Calculated properties

[HSE06] LaIn2BiSe4 in P2/m: computed widest DOS gap near the Fermi level EF = 0.390 eV, computed energy gap between occupied and unoccupied states = 0.390 eV
[HSE06+D3] SnPt2S4Se2 in P3m1, no. 156, V_S^0 center (site 4 of 4), supercell of 36 atoms: computed widest DOS gap near the Fermi level EF = 0.549 eV, computed energy gap between occupied and unoccupied states = 0.549 eV
[HSE06] SrWO4 in C2/c, no. 15, K_Sr center, 1 out of 4: computed widest DOS gap near the Fermi level EF = 5.703 eV, computed energy gap between occupied and unoccupied states = 0.000 eV, net spin magnetisation per cell = 1 Bohr magnetons, largest atomic spin magnetic moment = 0.099 Bohr magnetons
[HSE06] Na4AgCl5 in C2/m, no. 12: computed widest DOS gap near the Fermi level EF = 4.543 eV, computed energy gap between occupied and unoccupied states = 4.543 eV